Computed values

Calculations on Bi substituting for Zr in ZrPdSi (Pnma) (25% Bi) with r2SCAN+D3(BJ) yield a calculated energy gap between occupied and unoccupied states of 0.000 eV.
Calculations on SnGeSe2 (Cm) with vdW-DF3-opt1 (remark: doubtful: the k-points may have missed a band edge, or a crossing of bands) yield a calculated energy gap between occupied and unoccupied states of 0.111 eV.
With PBEsol, we obtain for Vac_Cd^0 (site 5 of 7) in Cd7Se6Te (R3m) (42 atoms per supercell) a calculated energy gap between occupied and unoccupied states of 0.000 eV.
With HSE06, we obtain for Pu_U in UK2O4 (I4/mmm) (site fraction 1/5) a calculated energy gap between occupied and unoccupied states of 2.851 eV, a M_tot per cell of 2 μB and a maximum local spin moment of 2.393 μB.
Calculations on In_Ga^0 in famatinite-type GaIn3As4 (32 atoms per supercell) with vdW-DF yield a calculated energy gap between occupied and unoccupied states of 0.000 eV.
Calculations on Sb_Se (site 3 of 3) in ZnCd5S3Se3 (R3) (site fraction 1/12) with LDA (remark: doubtful: the moment doesn't fit the electron count, so bands are partly filled on this k-mesh) yield a calculated energy gap between occupied and unoccupied states of 0.000 eV.
With HSE06, we obtain for P_S in Hg3SSeTe (Imm2) (site fraction 1/5) a calculated energy gap between occupied and unoccupied states of 0.000 eV.
With PBEsol, we obtain for Mn_Fe (site 2 of 2) in FeLiO3 (P1) (site fraction 1/6) (remark: not the ground state) a calculated energy gap between occupied and unoccupied states of 0.042 eV.